First-principles data

o-HfO2 in No. 29, Sc(Hf) center, μ_tot(q = 0) = 1 μB, μ_tot(q = -1) = 0 μB / DD-r2SCAN (remark: the same atoms are lower as another defect; from an extrapolated curve; such values missed their lab check) / relaxation energy in charge state 0, from the equilibrium geometry of charge state -1: 1.21 eV / Huang-Rhys parameter for charge state 0, from the relaxed geometry of charge state -1: 35
MoOCl4(a) → MoOCl3(a) + Cl(a) on the Mo(321) surface with a preadsorbed boron density of 16.2 atoms/nm², periodic surface cell of 1.11 square nanometres / harmonic transition-state theory on RPBE//rev-vdW-DF2 (remark: the search may have missed a lower arrangement of the layer; may be too fast, as any rise to the separated fragments isn't counted) / log10 of the reactive sticking coefficient at 300 °C: 0.0
vapor-phase conversion of RhCl(PF3)2 and SiH(CH3)3 into RhH(PF3)2 and SiCl(CH3)3 by exchange of ligands / ωB97X-D3(BJ) / bond length r(Rh–Cl) (reactant 1, reacting bond): 2.26 angstrom / Mayer bond order in reactant 1 of the Rh–Cl bond involved in the reaction: 0.86 / q_Hirshfeld(Rh) in the first reactant: 0.13 e / R_Si–H (reacting bond in reactant 2): 1.49 angstrom / Mayer bond index for the Si-H bond that reacts in the second reactant: 0.94 / net atomic charge of Si in the second reactant from Hirshfeld analysis: 0.36 e
silicon-rich hydrogenated amorphous silicon nitride (SiN:H) with 13% H (modelled as Si52N56H16), reaction Si-H + H2 → Si-H + H2 of one molecule with one Si-H bond, at one 1.48 Å bond picked for a low product, with the attacked Si bonded to 2 H and 2 N, and the leaving H to 1 Si / r2SCAN+rVV10 (remark: this method missed its lab check on reaction energies; the glass is a bond-switching model; an exchange, so it measures only a rearrangement of the glass) / reaction Gibbs energy including by-product desorption to the gas phase at 25 °C and 1 bar of each gas: 0.00 eV / reaction Gibbs energy including by-product desorption to the gas phase at 400 °C and 1 bar of each gas: 0.00 eV / reaction Gibbs energy including by-product desorption to the gas phase at 900 °C and 1 bar of each gas: 0.00 eV
ZrC in No. 225, Mn solute, chemical potentials bounded by the elemental phases or spontaneous vacancy formation, competing compounds not considered / PBEsol on r2SCAN geometries (remark: the same calculation in r2SCAN missed its lab check; this route is in doubt) / equilibrium activation energy for diffusion by the Zr vacancy mechanism, relative to its most stable site (Zr-rich limit): 10.72 eV / equilibrium activation energy for diffusion by the C vacancy mechanism, relative to its most stable site (Zr-rich limit): 3.43 eV / equilibrium activation energy for diffusion by the Zr vacancy mechanism, relative to its most stable site (C-rich limit): 9.75 eV / equilibrium activation energy for diffusion by the C vacancy mechanism, relative to its most stable site (C-rich limit): 6.33 eV
3-atom Co nucleus on low-cristobalite SiO2(101) carrying 4.9 Si-H surface species per nm², most stable 3D or vertical isomer / r2SCAN+rVV10 (remark: the heaped form may be barely stable, or a saddle) / minimum intra-cluster Co-Co bond length: 2.22 angstrom / shortest distance to a surface H atom: 1.65 angstrom / net atomic charge summed over the cluster, Bader method: 0.10 e / cluster-projected net spin moment, Hirshfeld scheme: 7.0 μ_B / cluster/support interaction energy with the isolated cluster kept at its adsorbed geometry (positive for attraction): 0.93 eV
(0001) face of wurtzite-structure ZnO after hydroxylation, carrying 5.6 OH bridges per nm², Si atom (in Cl5Si2; bonded to 3 Cl and Si) of reacted Si2Cl6 (split into Cl5Si2 (on O) and Cl (on Zn)), surface coverage 0.92 nm⁻² / r2SCAN+rVV10 (remark: the slab has an unscreened polarization field; other products may be lower) / shortest Si–Cl bond length: 2.04 angstrom / d_max(Si–Cl): 2.08 angstrom / d(Si–Si): 2.34 angstrom / height relative to the topmost heavy atom of the surface before adsorption: 2.8 angstrom
aqueous conversion of [Hf(H3SiO4)(OH)2(H2O)3]⁺ (distorted octahedral, singlet, ligand bound by 1 O, protonated at O ×3) to [Hf(H3SiO4)(OH)2(H2O)4]⁺ (pentagonal bipyramidal, singlet, ligand bound by 1 O, protonated at O ×3), balanced by liquid water; ligand, in any protonation state: silicate / r2SCAN-D4/SMD//B3LYP-D4 with no outer waters (remark: not checked against measurements) / change in standard Gibbs free energy at 25 °C: 17.5 kJ/mol
epitaxial Al0.25Ga0.75As on GaAs(001) with no misfit strain relaxation, As atom (bonded to 1 Al at 2.42 Å and 3 Ga at 2.45 to 2.49 Å; 4.1 Å from the defect's centre; 4.9 Å into the Al0.25Ga0.75As from the interface) at Ga on As's site (charge -2; 5.0 Å into the Al0.25Ga0.75As from the interface) in a stack / r2SCAN ΔSCF on HSE06 geometries (remark: atoms' shifts narrowly missed their lab check; one small model of the interface; the alloy is an ordered stand-in; includes this model's interface dipole) / As 3d core-level shift relative to the mean binding energy inside defect-free GaAs: -0.64 eV
amorphous In-Zn mixed oxide with a molar In-to-Zn ratio of 1:3, H atom (of a hydroxyl; nearest O at 0.986 and 1.91 Å; its O has Zn at 2.09 Å (which has 4 O), In at 2.19 Å (6 O), In at 2.34 Å (6 O)) at interstitial H (charge +1; as a hydroxyl; nearest metals Zn at 2.4 Å, Zn at 2.4 Å, Zn at 2.6 Å, In at 2.6 Å and In at 2.9 Å) / LAK on r2SCAN geometries (remark: such values missed their lab check, which had only other elements; a learned potential made the glass) / ²H quadrupole coupling constant C_Q: 0.234 MHz / asymmetry parameter of the nuclear quadrupole interaction: 0.04
hydrogenated amorphous silicon, with 10% H (modelled as H12Si108), reaction Si-H + H2S → Si-SH + H2 of one molecule with one Si-H bond, at one 1.49 Å bond picked for a low transition state, with the attacked Si bonded to 1 H and 3 Si, and the leaving H to 1 Si / transition-state theory on r2SCAN+rVV10 (remark: not checked against measurements; a learned potential made the glass; other bonds change too; some cells of the glass have a lower form; no tunnelling or back reaction) / log10 per-bond rate (s⁻¹, equilibrated with 1 bar of gas, 400 °C): -3.2 / log10 per-bond rate (s⁻¹, equilibrated with 1 bar of gas, 900 °C): 1.2
a-HfSiO4, reaction Hf-O + H2S → Hf-SH + H-O of one molecule with one Hf-O bond, at one 2 Å bond selected for a low transition-state energy, attacked Hf coordinated by 6 O, leaving O by 1 Si and 1 Hf, Hf–O–Si angle 164° / PBE0-D3(BJ) on r2SCAN+rVV10 geometries (remark: a learned potential made the glass) / calculated Γ-point band gap of the cell before the molecule is introduced: 6.72 eV / calculated zone-center band gap of the supercell with the intact molecule next to the reaction site: 6.64 eV
the reaction SiH3Cl* → SiH2Cl* + H* on Co/Si-terminated CoSi(100) precovered with 0.6 iPr-dad per nm², 1.56 nm² cell, iPr-dad: 1,4-diisopropyl-1,4-diazabutadiene / harmonic transition-state theory on RPBE//rev-vdW-DF2 (remark: it may split as it lands) / decadic logarithm of the forward rate coefficient in s⁻¹ at 200 °C: 10.3 / decadic logarithm of the forward rate coefficient in s⁻¹ at 300 °C: 10.9 / decadic logarithm of the forward rate coefficient in s⁻¹ at 400 °C: 11.3
beta-Ga2O3, Zr(Ga)-V(Ga) associate, on Ga bonded to 4 O at 1.84 Å on average and Ga bonded to 4 O at 1.84 Å on average, magnetization 2 μB per cell at charge 0 and 1 μB per cell at charge -1 / DFT-HSE06 (remark: it has rearranged away from the named sites; one charge is never the lowest (negative U)) / acceptor ionization energy (0/-1): 1.89 eV / trap depth E_c − E_t (0/-1): 2.32 eV
polar Pca2₁ Hf0.5Zr0.5O2 containing Er on 6.25% of cation sites together with compensating O-site vacancies on 1.56% of O sites, (001) film, +2% biaxial strain, Hf15Zr15Er2O63 SQS cell, homogeneous polarization switching via Pbcm with O crossing the cation planes / DFT-r2SCAN (remark: not checked against measurements) / energy barrier to polarisation reversal, ΔE_b: 170.3 meV per formula unit / ΔE between final and initial polarization states, E_final − E_initial, with dopants kept on their original sites: 4.5 meV per formula unit / ½ΔP on switching, c-axis component: 71.0 μC cm⁻²
an extra Bi atom in amorphous MoN, relaxed from the largest voids, mean over sites / RPBE on r2SCAN geometries (remark: not checked against measurements; a learned potential made the glass; the glass settled further at some sites) / solution energy relative to bulk Bi: 2.44 eV